Simulation summary

formula & symmetry & method & result \\
\hline
Cs$_3$BI$_6$ & P3 & r2SCAN & mass density 3.94 g/cc; formation energy with respect to competing phases 86 meV per atom; crystal binding energy relative to isolated atoms 2.64 eV per atom \\
Cu$_2$NiZr & Cm & PBEsol & mass density 8.50 g/cc; D(E$_F$) 0.65 per eV per atom \\
AgMn$_5$Ge$_4$ & Pmm2 & r2SCAN & mass density 7.14 g/cc; formation energy with respect to competing phases 200 meV per atom; crystal binding energy relative to isolated atoms 3.41 eV per atom; D(E$_F$) 0.55 per eV per atom \\
Ga$_2$N & P222$_1$ & r2SCAN & mass density 6.01 g/cc; formation energy with respect to competing phases 35 meV per atom; crystal binding energy relative to isolated atoms 3.89 eV per atom; D(E$_F$) 0.08 per eV per atom \\
MoV$_2$O$_7$ & P2$_1$ & r²SCAN+U+rVV10 & mass density 4.90 g/cc; formation energy with respect to competing phases 18 meV per atom \\
Ti$_4$ScP$_5$ & P6$_3$/mmc & r²SCAN+rVV10 & mass density 4.06 g/cc; formation energy with respect to competing phases 125 meV per atom; crystal binding energy relative to isolated atoms 5.44 eV per atom; D(E$_F$) 0.57 per eV per atom \\
InLi$_4$O$_2$ & P$\bar{3}$m1 & r2SCAN & mass density 3.18 g/cc; formation energy with respect to competing phases 203 meV per atom; crystal binding energy relative to isolated atoms 3.55 eV per atom; D(E$_F$) 0.10 per eV per atom \\
TlFeO(CO3) & Pbcm & r²SCAN+U & mass density 5.80 g/cc; formation energy with respect to competing phases 68 meV per atom \\
Sn$_4$Mn$_3$Li$_8$O$_{15}$ & Cm & r²SCAN+U & mass density 4.91 g/cc; formation energy with respect to competing phases 28 meV per atom \\
diiron arsenide & Amm2 & r2SCAN & mass density 7.74 g/cc; formation energy with respect to competing phases 110 meV per atom; crystal binding energy relative to isolated atoms 4.03 eV per atom; D(E$_F$) 0.44 per eV per atom \\
Mn$_3$VNb$_2$ & R$\bar{3}$m & r2SCAN & mass density 7.80 g/cc; formation energy with respect to competing phases 24 meV per atom; crystal binding energy relative to isolated atoms 4.61 eV per atom; D(E$_F$) 0.74 per eV per atom \\
Sn$_2$Au$_2$O$_3$ & P$\bar{1}$ & r²SCAN+rVV10 & mass density 10.96 g/cc; formation energy with respect to competing phases 41 meV per atom; crystal binding energy relative to isolated atoms 4.53 eV per atom; D(E$_F$) 0.12 per eV per atom \\
TiLi$_6$Si & Pmmn & r2SCAN & mass density 1.26 g/cc; formation energy with respect to competing phases 40 meV per atom; crystal binding energy relative to isolated atoms 2.53 eV per atom; D(E$_F$) 0.41 per eV per atom \\
titanyl nitrate & C2/m & r²SCAN+rVV10 & mass density 2.53 g/cc; formation energy with respect to competing phases 23 meV per atom; crystal binding energy relative to isolated atoms 4.61 eV per atom \\
orthorhombic perovskite yttrium cobaltite & - & r²SCAN+U & mass density 6.35 g/cc \\
Mo$_2$SnO$_6$ & Pbcn & r²SCAN+U+rVV10 & mass density 6.47 g/cc; formation energy with respect to competing phases 49 meV per atom \\